When monoclinic PtY4PSe2 (P2/m) is calculated with r²SCAN, the L* is 55, the a* value is -3, the color parameter b* is -14 and the CIE 1976 a,b chroma is 14.

When hexagonal Cu2V (P6/mmm) is calculated with r²SCAN, the L* is 82, the a* value is 3, the color parameter b* is -2 and the CIE 1976 a,b chroma is 4.

We ran r2SCAN+rVV10 on monoclinic C12H2AgCl2N4 (P2/c) and found that its L* is 38, its a* value is 5, its color parameter b* is -19 and its CIE 1976 a,b chroma is 20.

We ran r²SCAN on cubic ordered Ba0.5Ca0.5Rh2 (F-43m) and found that its L* is 85, its a* value is -3, its color parameter b* is 20 and its CIE 1976 a,b chroma is 20.

We ran r2SCAN+rVV10 on tetragonal Bi2AuLa (I4/mmm) and found that its L* is 82, its a* value is -1, its color parameter b* is 1 and its CIE 1976 a,b chroma is 1.

We ran r²SCAN on tetragonal Ag2MgCa2 (P4/mbm) and found that its L* is 91, its a* value is -2, its color parameter b* is 7 and its CIE 1976 a,b chroma is 7.

We ran r²SCAN on tetragonal Al9Fe4ErSi6 (P42/nmc) and found that its L* is 79, its a* value is 0.00, its color parameter b* is 2 and its CIE 1976 a,b chroma is 2.

When hexagonal Ga11Zn (P6/mmm) is calculated with r²SCAN, the L* is 98, the a* value is 0.00, the color parameter b* is 0.00 and the CIE 1976 a,b chroma is 0.00.

When monoclinic ordered La2PTe0.5S0.5 (P2/m) is calculated with r2SCAN+rVV10, the L* is 56, the a* value is -10, the color parameter b* is -6 and the CIE 1976 a,b chroma is 11.

When SrMgPtAg (R3m) is calculated with r²SCAN, the L* is 80, the a* value is 0.00, the color parameter b* is 14 and the CIE 1976 a,b chroma is 14.

We ran r²SCAN on orthorhombic GaPd8As2 (Immm) and found that its L* is 81, its a* value is -2, its color parameter b* is 5 and its CIE 1976 a,b chroma is 6.

When orthorhombic Pd3Ge (Immm) is calculated with r²SCAN, the L* is 79, the a* value is 2, the color parameter b* is 11 and the CIE 1976 a,b chroma is 11.

When Zr2ZnP (Amm2) is calculated with r²SCAN, the L* is 72, the a* value is 5, the color parameter b* is 1 and the CIE 1976 a,b chroma is 5.

When tetragonal Rh2VTa5 (P-4m2) is calculated with r²SCAN, the L* is 85, the a* value is -3, the color parameter b* is 1 and the CIE 1976 a,b chroma is 3.

When orthorhombic MoLa2C2 (Pnma) is calculated with r²SCAN, the L* is 70, the a* value is 5, the color parameter b* is 2 and the CIE 1976 a,b chroma is 5.

We ran r²SCAN on antifluorite diberyllium boride (Fm-3m) and found that its L* is 98, its a* value is 0.00, its color parameter b* is 0.00 and its CIE 1976 a,b chroma is 0.00.